Computed values

PBEsol gives the (010) surface of Ta2O5 (Pmmn) (13.0 Å film) an ionisation energy of 5.64 eV.
HSE06@PBE predicts that a sheet of Hf3S4Se2 (C2/m) (2 layers) has an ionisation energy of 6.30 eV.
PBE0@PBE predicts that the ZnO (110) surface (No. 216) (9.7 Å film) has an ionisation energy of 7.82 eV. When ZnO (P63mc) is measured, the ionisation energy is 7.3 eV (n-type, depends on adsorbed gases).
HSE06@PBE gives a sheet of 4H-SnS2 (P63mc) (1 layer) an ionisation energy of 7.31 eV. Experiment gives SnS2 (P-3m1) an ionisation energy of 6.44 eV (single crystal, 300 K, slight surface contamination, possible band bending, XPS).